First-principles data

Within PET-OMat-S (machine-learned potential), iridium substituting for rhodium (Ir_Rh) (next to 12 Rh) in Rh₃Pd in P4/mmm (1 in 24) is found to have a substitution energy E_sub of -0.2 eV.
Within r²SCAN, mercury substituting for aluminum (Hg_Al) in SrAlGeH in P3m1 (1 in 18) (remark: doubtful) is found to have a substitution energy E_sub of 1.4 eV.